DFT results

With r²SCAN, with faces that a learned potential relaxed and DFT didn't, we obtain for Fe4NiTe4 (space group I4/m, tetragonal) a formation energy of a 5 nm particle, from slabs that a learned potential relaxed and DFT didn't of -0.008 eV per atom.

Calculations on the (001) surface of TaAgAl (space group P2/m) with DFT-r2SCAN yield a work function of 4.43 eV.

Calculations on GdSn22SbO48 (space group Cm) with DFT-r2SCAN yield a volume of 12.2 Å³/atom.

Calculations on the (013) facet of Pt2Re (space group Immm, orthorhombic) with DFT-r2SCAN yield a work function of 5.60 eV.

Calculations on PtTa2O7 (space group C2/c) with DFT-r2SCAN yield a density of 9.61 g/cm³, an energy above competing phases of 21 meV/atom and a cohesive energy of 6.48 eV/atom.

Calculations on ZnRhSb (space group F-43m, cubic) with r²SCAN+rVV10 yield a shear modulus of 24 GPa and a Young's modulus of 69 GPa.

Calculations on In2Au11Ag7 (space group Pmm2, orthorhombic) with DFT-r2SCAN yield a shear modulus of 27 GPa and a Young's modulus of 74 GPa.

Calculations on the (311) facet of GaIn5Rh3Te (space group Fmm2, orthorhombic) with DFT-r2SCAN yield a surface energy of 0.93 J/m2.